Simulation summary

When a pair made of a Se monovacancy and substitutional Cl on the Se site in 2H-tungsten diselenide in P6_3/mmc, hexagonal (2H polytype, at the measured lattice, charge -1, atom: Se with 3 W at 2.53 to 2.60 Å and 1 Cl at 3.20 Å, 3.2 Å from the defect) is calculated with r2SCAN ΔSCF (remark: such values missed their lab check, which had only other elements), the core-level Se 3d binding-energy shift (relative to the perfect crystal) is -0.55 eV, the initial-state part of the Se 3d shift (relative to the perfect crystal) is -0.48 eV and the final-state (screening) part of the Se 3d shift (relative to the perfect crystal) is -0.07 eV.

When a pair made of a substitutional Se atom and a substitutional Ge atom in silicon (Si) (charge 0, atom: Se with 3 Si at 2.49 to 2.53 Å and 1 Ge at 2.68 Å, part of the defect) is calculated with HSE06 ΔSCF on r2SCAN geometries (remark: such values missed their lab check, which had only other elements; one k-point can split like atoms by about 0.3 eV; less sure, as charge may have moved towards the hole), the core-level Se 3d binding-energy shift (relative to Se on Si's site at charge 0) is -0.09 eV.